First-principles data

Within BLYP, ZnCPN [Fdd2] (remark: doubtful: it includes the strain energy of another functional's geometry) is found to have an alloy formation enthalpy from the I4̄2d parent compounds ZnCN₂ and ZnCP₂ of 34.16 meV per atom.